DFT results

MgCdZnS3 (magnesium cadmium zinc sulfide) [Cm]; r2SCAN+D3(BJ)-ATM; total (electronic + ionic) dielectric constant 7.8
Cs1 I1 O6 Si1 [P312]; r2SCAN meta-GGA (remark: doubtful); directional harmonic mean hole mass ⟨1/m_h*⟩⁻¹ 2.816 m₀
CsCdTlCl6 (cesium cadmium thallium chloride) [P312], -0.75% (0001) biaxial strain; GGA-PBEsol; lowest q = 0 optical phonon frequency ν_opt (minus sign if imaginary) 42.17 cm^-1; direction-averaged optical dielectric constant 2.988; isotropically averaged refractive index n(λ → ∞) 1.728
ZrNb2ReS8 (zirconium niobium rhenium sulfide) [P3m1], -1.6% (0001) biaxial strain; v2-sregTM (remark: doubtful); net spin moment 0.05 μ_B/atom
WMo4C5 [P-6m2]; GGA-PBEsol; bulk modulus B 380 GPa
Sr2CaAl3 [P4/mmm]; SevenNet-0 (machine-learned potential); lowest q = 0 optical phonon frequency ν_opt (minus sign if imaginary) 65.54 cm^-1
intermetallic CoAl2 [Fm-3m]; MACE-MPA-0 (machine-learned potential); bulk modulus B 109 GPa
SrAl2O4 (strontium aluminum oxide) [Pnma], at a pressure of 2.5 GPa; r2SCAN meta-GGA (remark: without LO-TO splitting); ω_max(Γ) 784 cm^-1
ordered KCsS0.5Se0.5 [P4mm]; r2SCAN meta-GGA; heat of formation -1.12 eV atom⁻¹
marcasite-type OsP2; GGA-PBEsol; heat of formation -0.60 eV atom⁻¹; vs observed: formation enthalpy = -31.5 kcal/mol (298 K)
BaInSb (barium indium antimonide) [P3m1]; GGA-PBEsol (remark: doubtful); total (electronic + ionic) dielectric constant 31.6
intermetallic Ir2Rh3Al5 [P4/mmm]; vdW-DF3-opt2; N(E) within ~0.2 eV of E_F 0.265 states/eV per atom
GdCo2Ge2 [I4/mmm]; GGA-PBEsol (remark: not the ground state); volume per atom 15.4 Å³ per atom
WP (tungsten phosphide) [P6_3/mmc], wurtzite input cell; r2SCAN-L; N(E) within ~0.2 eV of E_F 0.969 states/eV per atom; avg. Fermi velocity v_F 4.044 10⁵ m/s; total energy with respect to the Pnma structure 617.0 meV per atom
Al1 B4 N5 [R3m]; PET-OMAD-S (machine-learned potential); lowest q = 0 optical phonon frequency ν_opt (minus sign if imaginary) 167.9 cm^-1; average lattice thermal conductivity at 300 K 165.3 W/(m K); κ_ph(300 K) perpendicular to the c axis 218.4 W/(m K); lattice thermal conductivity (κ_xx + κ_yy + κ_zz)/3 at 300 K with one isotope per element 196.5 W/(m K)
ordered K0.5Na0.5ZnAs [P-3m1]; HSE06 hybrid DFT; calculated energy band gap 1.28 eV
Al1 Cu1 Ga2 Ir2 Ti3 [Amm2]; SevenNet-0 (machine-learned potential) (remark: without LO-TO splitting); ω_max(Γ) 270 cm^-1
As1 Sc3 Se3 Te3 [R3m]; optB86b-vdW; calculated min. direct gap 0.743 eV
Ba2 Cl1 O3 Sc1 [P4/nmm]; r2SCAN+D3(BJ); heat of formation -3.38 eV atom⁻¹
intermetallic ZrScV10 [C2/m]; HSE06 hybrid DFT; N(E) within ~0.4 eV of E_F 1.072 states/eV per atom
AcRhH6 (actinium rhodium hydride) [R-3m]; r2SCAN meta-GGA; lattice parameter a 4.805 Å; length of lattice vector c 12.14 Å; calculated density 6.896 g/cm^3; average nearest-neighbor distance ⟨d_NN⟩ 1.769 Å
K4SiGeP4 [I222], -1% uniaxial strain along [001]; r2SCAN meta-GGA; lattice parameter a 6.217 Å; b-axis lattice constant 6.900 Å; length of lattice vector c 12.88 Å; calculated density 2.289 g/cm^3; average nearest-neighbor distance ⟨d_NN⟩ 2.697 Å; smallest first-neighbour distance of germanium 2.346 Å
intermetallic ZrRuAl2 [F-43m]; PET-MAD-S 1.6 (machine-learned potential); bulk modulus B 151 GPa
intermetallic Ni8Sn [I4/mmm]; HSE06 hybrid DFT (remark: doubtful: it relaxed to a cell whose proportions differ from the given one's by over 8%); volume per atom 12.0 Å³ per atom